{"formula": "Sc-Cd compound Sc3Cd4", "sg": "R-3, no. 148", "xc": "r2SCAN meta-GGA", "formation enthalpy [eV per atom]": -0.29}
{"formula": "Li6GaAs3 (lithium gallium arsenide)", "sg": "R-3c, no. 167", "xc": "r2SCAN+D4", "magnetic moment per atom [μB/atom]": 0.00}